Simulation summary

## C2H6Br5SeTa (space group #36)
rVV10 results
ΔEf: -0.6 eV/atom

## Ni2CrAl3O8 (space group #166)
hybrid DFT (HSE06) results
net spin moment: 0.5 μB/atom

## W2SSe2Te (space group P3m1), +1.6% biaxial strain in the (0001) plane
optB86b-vdW results
theoretical minimum direct band gap: 0.644 eV

## GeZrF6 (space group Cmme)
HSE06+BSE results
ground-state direct-exciton binding energy: 1.158 eV
energy of the lowest optically active exciton: 4.979 eV
reflectivity at 589 nm: 8.860 %
optical constant n at 589 nm: 1.848

## Sc6As4TeS (space group #12), under uniaxial strain of +2% in the [001] direction, other dimensions fixed
HSEsol results
average DOS within approximately ±0.4 eV of the Fermi level: 0.290 states/eV per atom

## HfZrGe2O8 (space group #8)
DFT (r2SCAN) results
calculated density: 5.840 g/cc
⟨dNN⟩: 1.839 Å
unit-cell parameter a: 12.04 Å
lattice parameter b: 3.856 Å
unit cell dimension c: 7.153 Å
β (conventional cell): 111.6 deg

## MnHfF6 (space group #148)
PBEsol+SOC results
net spin moment: 0.6 μB/atom

## HfCuIr2Co2Al2 (space group P-4m2)
DFT (LDA) results
average DOS within approximately ±0.2 eV of the Fermi level: 0.378 states/eV per atom

## SrYMg4Pt2 (space group Amm2), -2% uniaxial strain along [100]
DFT (r2SCAN) results
unit-cell parameter a: 8.102 Å
lattice parameter b: 4.258 Å
unit cell dimension c: 10.59 Å
calculated density: 6.033 g/cc
⟨dNN⟩: 2.808 Å
minimum first-shell coordination distance d_min of Y: 3.051 Å

## Pd2Al (space group C2/m)
DFT (PBEsol) results
atomic volume: 14 Å³ per atom

## Zr5GaGe2 (space group I4/mcm)
DFT (PBEsol) results
atomic volume: 19 Å³ per atom

## Ir5Co (space group Amm2), spins 90° spiral
AM05 results
net spin moment: 0.0 μB/atom